| crystal | space group | case | functional | remark | result |
|---|---|---|---|---|---|
| MoW$_3$S$_3$Se$_5$ | P3m1 | - | r²SCAN+rVV10 | - | calculated lowest direct bandgap 0.964 eV |
| ZrHf$_3$Se$_8$ | P2/m | - | r2SCAN | - | mean atomic volume 25.4 A^3/atom |
| Ti2Ag5Au | Cmmm | - | r2SCAN | - | average distance from Ag to its 12 nearest neighbors 2.887 Å |
| In2Al4P3As3 | P3m1 | +1% biaxial strain in the (0001) plane | PET-OMAD-S (machine-learned potential) | - | mean atomic volume 23.6 A^3/atom |
| GaTaHfC | P$\bar{3}$m1 | +1% (11$\bar{2}$0) biaxial strain, out-of-plane dimension fixed | r2SCAN | - | average nearest-neighbor distance ⟨d$_{NN}$⟩ 2.382 Å; shortest Hf–X distance (X in the first shell) 2.246 Å; first-shell Hf bond distance (max.) 2.255 Å |
| TiLuGe$_4$ | Amm2 | - | PBEsol | doubtful: it relaxed to a cell whose proportions differ from the given one's by over 8% | minimum optical phonon frequency ω$_{min}$ at the Γ point (imaginary modes negative) 90.91 cm-1 |
| Hg$_4$Mg$_2$Se$_5$S | Cm | +0.75% (100) biaxial strain | r2SCAN | - | E(ε) − E(0) 0.660 meV per atom; avg. in-plane stress (+ = tension) 0.511 GPa |
| Ca$_2$BaO$_3$ | Immm | - | Hartree-Fock+SOC | - | minimum optical phonon frequency ω$_{min}$ at the Γ point (imaginary modes negative) -30.83 cm-1 |
| GaAlPN | I$\bar{4}$m2 | - | PET-OMAD-S (machine-learned potential) | - | formation energy 0.02 eV atom⁻¹ |
| ScCaSe$_2$ | R$\bar{3}$m | - | r2SCAN | - | N(E) within ~0.2 eV of E$_F$ 0.488 states/eV per atom; mean Fermi velocity ⟨v$_F$⟩ 4.618 10⁵ m/s; direction-averaged ω$_p$ 3.961 eV; free-carrier plasma energy in the ab plane 4.304 eV; unscreened plasma frequency along c 3.165 eV; bulk resistivity × MFP, directional mean 17.42 10⁻¹⁶ Ω m² |
| Ta2NbS6 | Cm | - | LDA | - | N(E) within ~0.4 eV of E$_F$ 0.664 states/eV per atom; enthalpy of mixing ΔH$_{mix}$ from the R3m end members TaS$_2$ and NbS$_2$ -0.556 meV per atom |
| Sn$_3$Si$_4$C$_3$ | R3m | +3% (0001) biaxial strain, out-of-plane dimension fixed | r2SCAN | doubtful | N(E) within ~0.2 eV of E$_F$ 0.098 states/eV per atom; E(ε) − E(0) 19.25 meV per atom |